4H-SiC in P6_3mc, #186, O_C-Vac_C, 4H polytype, charge +1, spin 1/2, on the hexagonal site of C and the quasi-cubic site of C, about Cs symmetry, nucleus: Si with 2 C at 2.02 to 2.03 Å and 3 Si at 2.35 to 2.63 Å, 2.62 Å from the atom with the most spin
functional: PBEsol on HSE06 geometries
net spin on the atom (in its Voronoi cell): 0.114 electrons

Si, Pd_Si, charge -1, spin 1/2, about C1 symmetry, nucleus: Si with 4 Si at 2.35 to 2.36 Å, 5.97 Å from the atom with the most spin
functional: r2SCAN on HSE06 geometries
remark: not the lowest state that a search found; the ground state is unsure
net spin on the atom (in its Voronoi cell): 0.035 electrons